DFT results

Co3Na5F14 in P2_1/c by r2SCAN+U => effective density of states in the valence band at room temperature 9.4e+20 cm⁻³, energy separation to the next valence band of the same spin 0.00 eV, energy offset to the valence-band maximum of the other spin channel 0.13 eV
Ba7CaIr2O12 in R32 by r2SCAN => effective density of states in the valence band at room temperature 8.8e+19 cm⁻³, energy separation to the next valence band of the same spin 0.05 eV, energy offset to the valence-band maximum of the other spin channel 0.15 eV
NpMn3O6F2 in C2/m by r2SCAN+U => effective density of states in the valence band at room temperature 1.5e+20 cm⁻³, energy separation to the next valence band of the same spin 0.39 eV, energy offset to the valence-band maximum of the other spin channel 1.70 eV
trirutile FeNiLiF6 in P4_2nm by r2SCAN+U => effective density of states in the valence band at room temperature 1.4e+21 cm⁻³, energy separation to the next valence band of the same spin 0.00 eV, energy offset to the valence-band maximum of the other spin channel 0.20 eV
C24H18CuN2O8 in P-1 by r2SCAN+rVV10 => effective density of states in the valence band at room temperature 4.3e+20 cm⁻³, energy separation to the next valence band of the same spin 0.04 eV, energy offset to the valence-band maximum of the other spin channel 0.04 eV
RhK2Cl2F4 in I4/mmm by r2SCAN => effective density of states in the valence band at room temperature 2.2e+20 cm⁻³, energy separation to the next valence band of the same spin 0.00 eV, energy offset to the valence-band maximum of the other spin channel 0.23 eV
Mo3LiCs2F12 in R-3m by r2SCAN+U => effective density of states in the valence band at room temperature 3.9e+20 cm⁻³, energy separation to the next valence band of the same spin 0.00 eV, energy offset to the valence-band maximum of the other spin channel 2.68 eV
MgMnV5O12 in P1 by r2SCAN+U => effective density of states in the valence band at room temperature 2.8e+20 cm⁻³, energy separation to the next valence band of the same spin 0.39 eV, energy offset to the valence-band maximum of the other spin channel 2.59 eV